Formula  Space group  Method  Remark  Result
silver bismuth sulfide AgBiS2  #227  r²SCAN  -  r2SCAN high-frequency relative permittivity 14.73
TbOBr  #166  HSE06  4f levels left out  calculated band gap E_g 4.83 eV
lithium lead fluoride LiPbF3  #161  r²SCAN  -  E_form -2.79 eV per atom
Li2SiN2  P-3m1  a calculation of effective masses (r²SCAN on HSE06's structure, without spin-orbit coupling)  -  minimum eigenvalue of the hole effective-mass tensor 0.41 m_e; effective hole mass m_h* along the direction of largest mass 2.30 m_e; hole DOS mass 3.26 m_e; splitting between the top two valence bands at the VBM 0.18 eV; smallest energy separation to the next band among states near the valence band maximum 0.01 eV
iron gallium telluride FeGa2Te4  #82  r²SCAN+rVV10  -  electron band mass 1.40 m_e
YCCl  #12  r²SCAN+rVV10  -  spectral width of the transparent region above the lowest plasmon frequency 0.00 eV; chroma √(a*² + b*²) 18; redness (a*) -2; b* value 17; lowest plasma energy ħω_p over all polarisations 0.38 eV; solar absorptance of a flat surface 52 %
lithium niobium tungsten oxide LiNbWO6  #146  r²SCAN+rVV10  -  frequency of the highest optical mode at q = 0 neglecting LO–TO splitting 978 1/cm; Raman shift of the strongest line from 120 to 400 cm⁻¹ 258 1/cm; scattering efficiency S of the strongest band at Raman shifts from 120 to 400 cm⁻¹ 1835.2 10⁻⁹ per cm and steradian; Raman efficiency summed over all non-longitudinal modes between 120 and 400 cm⁻¹ 6652.8 10⁻⁹ per cm and steradian; area of the most intense Raman band in the 120–400 cm⁻¹ range as a percentage of the full-spectrum area 18 %
RbCl3  Pnma  r²SCAN+rVV10  -  magnetic moment per atom 0.00 μ_B/atom
Hf2GeN2I4  #6  r²SCAN, of the electrons alone  -  linear birefringence 0.486; index of refraction (n) 2.431
lithium yttrium magnesium arsenide LiYMgAs2  #156  HSE06  -  E_form -1.19 eV per atom
rubidium bismuth fluoride RbBiF6  #148  r²SCAN  -  orientation-averaged dn/dp 26.69 10⁻³ per GPa; largest stress-optical coefficient 5.68 per TPa; maximum acousto-optic figure of merit M_2 for longitudinal waves 17.8 10⁻¹⁵ s³/kg
Y2SiCl2  #166  r²SCAN+rVV10  -  E_form -1.86 eV per atom
RbCd6 intermetallic  #162  the learned potential PET-MAD, at its own relaxed structure and not DFT's  -  mean atomic volume of the MLFF-optimized structure 30.28 A^3/atom; ML-potential energy of formation for structures optimised with the same potential -0.031 eV per atom; MLIP energy above competing phases (MLIP-relaxed structures) 74 meV/atom
potassium bismuth niobium oxide KBi2NbO6  #147  HSE06  -  calculated band gap E_g 3.80 eV
platinum gold boride Pt3AuB  #189  r²SCAN  -  √⟨v_F²⟩ 6.51 10⁵ m/s
BeLi2SiS4  #82  time-dependent LDA  -  energy of the dominant peak in the electron energy-loss spectrum from time-dependent DFT 19.0 eV